transition-state theory on HSE06-D3(BJ)//r2SCAN+rVV10 run on a-Al2O3 with a surface OH coverage of 7.2 per nm², bis(ethylbenzene)molybdenum adsorbed on a full inhibitor layer of aniline (bound by aniline + OH* → C6H6N* + H2O; 4.5 per nm²), 1.11 nm² supercell, gas pressure 10 Pa (remark: not checked against measurements; crowded by its periodic images; one patch of a glass that a learned potential made; the slab has a lower form; with estimated vibrations) finished: log10 of the equilibrium fractional coverage by the intact molecule at 250 °C, ignoring reactions = -7.5